Formula	Symmetry	System	Functional	Remark	Result	expt.
tetragonal Ga2Se2Te	I4_1md, no. 109	Sb_Te defect, substitution level 1/6	PET-OMat-S (machine-learned potential)	-	substitution energy 1.21 eV	-
La2Ag3CuSn4	P-4m2	neutral Ag-on-Sn antisite (site 2 of 3), 30-atom cell, from the pure elements	LDA	doubtful: it includes the strain energy of another functional's geometry	defect formation energy 0.53 eV	-
In5Al2Sb7	Cm	Ga substituting for In (site 1 of 5), 1 in 15	r2SCAN+D3(BJ)	-	substitution energy 0.02 eV	-
orthorhombic Cu3Ag5	Pmm2, no. 25	Au_Ag defect (next to 7 Ag and 6 Cu), substitution level 1/20	r2SCAN	-	lattice constant a 2.846 Å; lattice constant b 5.755 Å; lattice constant c 7.405 Å; mean distance from the doped site to its 13 nearest neighbours 2.815 Å; change in volume per atom 0.068 %	-
hexagonal AlNbTiN	P-6m2, no. 187	-	r2SCAN	-	lattice constant a 3.002 Å; lattice constant c 13.91 Å; density 5.562 g/cm³; mean distance to the nearest neighbour 2.289 Å; shortest distance between two atoms 2.062 Å	-
trigonal SrBa(10-10) surface	P-3m1, no. 164	film thickness 14.7 Å	MS0	-	work function 2.36 eV	-
rhombohedral AuPtRh2Mg4(10-10) surface	R-3m, no. 166	film thickness 3.8 Å	BEEF-vdW	-	work function 3.94 eV	-
rhombohedral AlF3	-	Cl_F defect, substitution level 1/24	HSE06	-	lattice constant a 5.025 Å; lattice constant c 12.62 Å; mean distance from the doped site to its 2 nearest neighbours 2.182 Å	-
orthorhombic Al3Zn2Y3	Cmcm, no. 63	Al_Zn^{×} defect, vs. pure elements, 48 atoms/cell	MACE-MPA-0 (machine-learned potential)	-	defect formation energy -0.09 eV	-
tetragonal CuRh2Nb	P4/mmm, no. 123	Li_Cu defect, substitution level 1/8	PBEsol	-	density of states within about 0.4 eV of the Fermi level 0.317 states/eV per atom	-
SrMgZnF6	P312	-	BEEF-vdW	-	volume 14.8 Å³ per atom	-
trigonal BeSrSbH	P3m1, no. 156	Sn_Sb defect, substitution level 1/9	HSE06	-	calculated widest gap near the Fermi level 1.006 eV; calculated gap between filled and empty levels 0.262 eV; net spin moment of the cell 1 μB; largest spin moment on one atom 0.196 μB	-
monoclinic VAgSrTe3(100) surface	P2_1/m, no. 11	film thickness 7.6 Å	r2SCAN	-	ionization potential 4.75 eV	-
tetragonal Zn2BaSi2(100) surface	I4/mmm, no. 139	film thickness 4.4 Å	PBEsol	-	density of states within about 0.2 eV of the Fermi level 0.377 states/eV per atom	-
tetragonal NbTa4(001) surface	I4/m, no. 87	film thickness 9.8 Å	r2SCAN	-	density of states within about 0.2 eV of the Fermi level 0.775 states/eV per atom	-
orthorhombic Ti3N4	Pnma, no. 62	-	HISS+SOC	-	calculated band gap 1.39 eV	Ti3N4 (phase not stated): optical gap = 0.93 eV